compound; space group; system; functional; remark; result; observed
Cd3SSe2; Cmc21; (110) surface, 8.5 Å film; DFT-PBE; -; conduction band minimum below the vacuum level 4.32 eV; -
Sc2O3; Pbcn; -; DFT-PBEsol; -; calculated bandgap energy 3.54 eV; Sc2O3 (Ia-3): band gap 6.0 eV (approximate)
PbSn3O4; Pmm2; sheet, 2 layers; revPBE+D3(BJ); doubtful; conduction band minimum below the vacuum level 3.50 eV; -
Zr₂CO; P4/mmm; (110) face, 9.2 Å film; DFT (r2SCAN); -; WF 2.59 eV; -
zirconium telluride ZrTe₅; Cmcm; 2D sheet, 2 layers; PBE+D3(BJ); -; conduction band minimum below the vacuum level 4.36 eV; -
Pb2ZrTiO6; Amm2; (010) surface, 12.0 Å film; BLYP; -; ionisation energy 5.08 eV; -
zinc germanide Zn₃Ge; I4/mmm; -; DFT-PBE; -; "lattice parameter a 4.011 angstrom; lattice parameter c 8.067 angstrom; mass density 6.879 g/cm³; mean nearest-neighbor separation 2.836 angstrom; minimum interatomic distance 2.836 angstrom"; -
BaSrF2Cl2; Imma; I substituting for Cl (9-fold site), 1 in 8; DFT-PBE; -; "lattice parameter a 6.095 angstrom; lattice parameter b 6.185 angstrom; lattice parameter c 14.76 angstrom; mean dopant–neighbour distance over the 9 closest atoms 3.398 angstrom; change in average atomic volume 4.049 %"; -
ZrSn2Se6; C2/m; -; PBE+D3(BJ); -; density of electronic states g(E) within roughly 0.2 eV on either side of the Fermi level 0.136 states/eV per atom; -
Zr-Ta-Ga compound ZrTa₂Ga₉; C2/m; -; DFT (LDA); doubtful: it includes the strain energy of another functional's geometry; formation energy from the elements -0.33 eV atom⁻¹; -
gallium aluminum nitride Ga₂AlN₃; Imm2; -; DFT-PBEsol; -; "lattice parameter a 3.153 angstrom; lattice parameter b 9.456 angstrom; lattice parameter c 4.452 angstrom"; -
BiIn2SbTe6; Cm; sheet, 1 layer; PBE+D3(BJ); doubtful; ionisation energy 5.06 eV; -
In; P63/mmc; -; PBE+D3; -; "density of electronic states g(E) within roughly 0.2 eV on either side of the Fermi level 0.482 states/eV per atom; average electron speed at the Fermi level 12.89 10⁵ m/s"; -
lutetium titanium silicide LuTiSi; P4/nmm; neutral oxygen in an interstitial position (Oᵢ), 24-atom cell, from the pure elements; r²SCAN+D3(BJ); doubtful: it includes the strain energy of another functional's geometry; formation energy E_f -4.97 eV; -
In₃PSb₂; Imm2; (010) face, 20.1 Å film; DFT (LDA); doubtful: it includes the strain energy of another functional's geometry; E_surf 0.53 J/m²; -
InAl2AsSb2; Cm; (010) surface, 4.4 Å film; PBE+D4; doubtful: it includes the strain energy of another functional's geometry; E_surf 0.60 J/m²; -